Computed values

[HSE06] orthorhombic MgGaBO4 [Cmcm]: calculated band-gap energy = 4.9 eV
[HSE06] tetragonal GaHfMoO6 [P42nm]: calculated band-gap energy = 2.3 eV
[r2SCAN+rVV10] monoclinic Cs2La2PaSe6 [C2/m]: calculated band-gap energy = 0.8 eV
[HSE06] monoclinic Rb2Mn(SO4)F3 [P21/c]: calculated band-gap energy = 3.6 eV
[HSE06] orthorhombic potassium tetrahydridozincate [Pnma]: calculated band-gap energy = 5.3 eV
[HSE06] NdS2 [P4/nmm] (remark: 4f levels left out): calculated band-gap energy = 0.0 eV
[HSE06] monoclinic Y2RuO6 [P21/c]: calculated band-gap energy = 1.2 eV
[r2SCAN] hexagonal LaNi6Si4 [P-6m2]: calculated band-gap energy = 0.0 eV
[r2SCAN] Y3Mg4Cu2 [C2/m]: calculated band-gap energy = 0.0 eV
[HSE06] trigonal LaNb7O19 [P321]: calculated band-gap energy = 3.6 eV
[HSE06] rhombohedral NaYZn(SO4)3 [R3c]: calculated band-gap energy = 6.6 eV
[HSE06] tetragonal La2MnCu3Ge4 [P-4m2]: calculated band-gap energy = 0.0 eV
[r2SCAN+rVV10] trigonal InSnSe3 [P-31m]: calculated band-gap energy = 0.4 eV
[HSE06] orthorhombic Li(NH3)2NH2 [C2221]: calculated band-gap energy = 4.2 eV
[HSE06] rhombohedral EuZrAs2 [R-3m]: calculated band-gap energy = 0.0 eV
[HSE06] tetragonal MgGaAlS4 [I-4]: calculated band-gap energy = 4.2 eV